formula & case & theory & remark & harmonic vibrational frequency [cm-1] \\
\hline
α-cristobalite SiO2(101) with 4.9 single silanols per nm² & band of the Si-O stretch of OH bonded to Hf and Si (one mode per cell) at the reacting site after the step O-HfI3* + H → O-HfI2* + HI (earlier: HfI4 binds at O-H and loses I as HI), 1.6 nm² cell & DFT-PBEsol & such values missed their lab check in r2SCAN+rVV10; the product may have lower forms; less sure, as it couples to atoms that were held & 780 \\